- tetragonal scheelite BiVO₄, (001) surface plane, terminated by 2 O over BiV, from the bulk band edges: HSE06 electron affinity 4.6 eV
- ordered In₁.₅Ga₀.₅O₃ (Ia3̄), silicon replacing gallium (Si_Ga): HSE06 (remark: further charges may be stable) transition level above valence band (+1/0) 2.72 eV, transition level below conduction band (+1/0) 0.02 eV
- fergusonite LuNbO4 (C2/c), (11-1) surface, ending in O over Lu, from the bulk band edges: HSE06 electron affinity 1.5 eV
- ErVO₄ (I4₁/amd), (101) surface plane, terminated by Er over 2 O, from the bulk band edges: r2SCAN (remark: 4f levels left out) ionization energy 6.2 eV
- rock-salt CdS (Fm-3m), Ho on Cd's site, in the growth that favours it most: r2SCAN with HSE06 band edges (remark: Its formation energy is below zero at every Fermi level, so either the crystal takes up this defect in bulk, or a competing phase that would limit it isn't listed) formation energy with Fermi level at valence band top (charge +1) -1.55 eV, formation energy with Fermi level at valence band top (charge 0) -0.31 eV
- Li₂GeO₃ (Cmc2₁), carbon replacing oxygen (C_O), 4a site, fractional coordinates 0, 0.37, 0.86, growth limit where the defect forms most readily: r2SCAN with HSE06 band edges (remark: further charges may be stable) formation energy with Fermi level in mid gap 4.58 eV
- Mo2BC (Cmcm), neutral C vacancy, C-rich: r2SCAN unrelaxed formation energy 0.15 eV, change of net moment 0.0 μB
- face-centered cubic Ir, isolated Sn impurity: r2SCAN (remark: it replaces Ir) heat of solution from its element 0.57 eV, heat of solution at saturation 1.07 eV, change of volume 4.8 Å³ per solute atom, strongest binding with a neighbouring vacancy 0.30 eV
- ordered Mg₀.₅Zn₀.₅Se (Pmn2₁), missing zinc atom (V_Zn), under the most favorable growth conditions for the defect: r2SCAN+rVV10 with HSE06 band edges formation energy with Fermi level in mid gap 1.49 eV
- RbZn₄(BO₃)₃ (P2/c), missing rubidium atom (V_Rb): r2SCAN with HSE06 band edges (remark: further charges may be stable) unpaired electrons (charge 0) 1, unpaired electrons (charge -1) 0.00
- MnP-type PtSi, isolated Ba impurity: r2SCAN (remark: it replaces Si) heat of solution at saturation 5.23 eV, change of volume 23.1 Å³ per solute atom
- zinc-blende CdTe (F-43m), Fe on Cd's site: r2SCAN+rVV10 with HSE06 band edges unpaired electrons (charge +1) 5, unpaired electrons (charge 0) 4
- SrSiN₂ (P2₁/c), missing strontium atom (V_Sr): HSE06 transition level above valence band (-1/-2) 0.47 eV, transition level below conduction band (-1/-2) 3.60 eV
- ZrTa₂Se₆ (C2/m): r2SCAN+rVV10 exfoliation energy 22.6 meV/Å², exfoliation energy 84 meV/atom, exfoliation energy from a better stacking 22.9 meV/Å², layer states at Fermi level 0.45 per eV per atom, layer work function 4.96 eV
- ordered In₀.₇₅Al₀.₂₅N (Cm), nitrogen antisite on the indium site (N_In), Wyckoff 2a, (x, y, z) = (0, 0, 0), μ_i fixed by the compound's decomposition products: r2SCAN with HSE06 band edges (remark: further charges may be stable) formation energy with Fermi level at valence band top (charge +2) 3.40 eV
- BeSnAsP (I2₁2₁2₁), missing beryllium atom (V_Be): r2SCAN with HSE06 band edges unpaired electrons (charge +2) 0.00, unpaired electrons (charge +1) 1, unpaired electrons (charge 0) 0.00, unpaired electrons (charge -2) 0.00